{"compound": "CoSi", "space_group": "P213", "system": "randomly placed B atoms on Si sites, 12.0 per 100 lattice sites, or 24% of the Si sites, begun with parallel moments", "method": "LDA on PBEsol geometries", "site-averaged absolute magnetic moment [μ_B]": 0.01, "max. abs. site magnetic moment [μ_B]": 0.17}